Calculated properties

When a Ga$_{2}$Pt$_{2}$SrBa(11$\bar{2}$0) slab in P$\bar{3}$m1, trigonal (6.5 Å film) is calculated with r2SCAN meta-GGA, the work function Φ is 2.9 eV. When a Ni$_{4}$PdFe(110) slab in C2/m, monoclinic (6.4 Å film) is calculated with r2SCAN meta-GGA, the work function Φ is 4.5 eV. We ran r2SCAN+SOC on the (010) surface of Au3Cu2In in Cmmm (19.4 Å film) and found that its work function Φ is 4.6 eV. When an IrSr$_{2}$Ge(010) slab in Amm2, orthorhombic (11.8 Å film) is calculated with r2SCAN+SOC, the work function Φ is 3.1 eV.